The (110) facet of VRh2Ga (#123) (5.9 Å thick film) was studied in r2SCAN+SOC, where its density of states within about 0.2 eV of the Fermi level equals 0.806 states/eV per atom.

The (110) facet of RuCo4Al5 (#123) (8.1 Å thick film) was studied in DFT-HSE06, where its density of states within about 0.2 eV of the Fermi level equals 0.364 states/eV per atom.

Within r2SCAN+SOC, the (11-20) surface of Zr2GaN (R3m) (8.1 Å film) is found to have a density of states within about 0.2 eV of the Fermi level of 0.582 states/eV per atom.

Within EV93, the (11-20) facet of VMoN2 (#187) (7.0 Å thick film) is found to have a density of states within about 0.2 eV of the Fermi level of 0.574 states/eV per atom.

Within DFT-PBEsol, the (11-20) facet of V2CSn MAX phase (7.7 Å thick film) is found to have a density of states within about 0.2 eV of the Fermi level of 0.908 states/eV per atom.

Within DFT-PBEsol, NbGa (#141) is found to have a density of states within about 0.2 eV of the Fermi level of 0.290 states/eV per atom, a shear modulus (Hill average) of 81.92 GPa, a Young's modulus (Hill average) of 211.9 GPa, an elastic constant C11 of 256.1 GPa, an elastic constant C12 of 147.9 GPa and an elastic constant C13 of 104.5 GPa.

The (010) surface of In4Sn5 (C2/m) (4.8 Å film) was studied in HSEsol, where its density of states within about 0.2 eV of the Fermi level equals 0.370 states/eV per atom.

Within DFT-r2SCAN, an isolated sheet of CrMnSe4 (#10) (1-layer) is found to have a density of states within about 0.2 eV of the Fermi level of 0.305 states/eV per atom, a spin polarisation near the Fermi level of 62.35 % and a largest spin moment on one atom of 3.281 μB.